{"formula": "copper tantalum telluride (Cu3TaTe4)", "sg": "Pc", "xc": "r2SCAN meta-GGA", "remark": "the magnetic order is undecided", "largest atomic magnetic moment [Bohr magnetons]": 0.66, "spontaneous magnetization [T]": 0.00, "abs(P(E_F)) [%]": 0.00, "lowest energy among non-FM spin configurations, referenced to FM [meV per magnetic atom]": -3}
{"formula": "magnesium nickel oxide (Mg4NiO5)", "sg": "C2/m", "xc": "r2SCAN+U", "remark": "the magnetic order is undecided", "largest atomic magnetic moment [Bohr magnetons]": 1.69, "spontaneous magnetization [T]": 0.25, "lowest energy among non-FM spin configurations, referenced to FM [meV per magnetic atom]": 0.0}